Computed values

Task: estimate the OFR2 result for MnPd5 in C2/m (remark: not the ground state; doubtful: it includes the strain energy of another functional's geometry).
Answer: formation enthalpy -0.2 eV/atom

Q: What does HSE06 give for Ta5Cu in C2/m (remark: doubtful: it includes the strain energy of another functional's geometry)?
A: The formation enthalpy is 0.1 eV/atom.

Q: What does PBEsol give for TaV2Ru in F-43m?
A: The formation enthalpy is -0.2 eV/atom.

Q: What does MACE-MPA-0 (machine-learned potential) give for tetragonal La4Fe3CoSn4N4 in I-42m, No. 121?
A: The formation enthalpy is -0.5 eV/atom.

Q: What does r²SCAN give for In2Ga5Sb7 in Cm?
A: The formation enthalpy is -0.2 eV/atom.

Task: estimate the BEEF-vdW result for monoclinic B4P2AsSb in Cm, No. 8 (remark: doubtful: it includes the strain energy of another functional's geometry).
Answer: formation enthalpy 0.0 eV/atom

Task: estimate the PET-OMat-S (machine-learned potential) result for MgCd3Zn2Te2S4 in Cm.
Answer: formation enthalpy -0.7 eV/atom

Q: What does LAK give for orthorhombic ordered Sr0.5Ca0.5Ag3 in Pmm2, No. 25 (remark: doubtful: it includes the strain energy of another functional's geometry)?
A: The formation enthalpy is -0.1 eV/atom.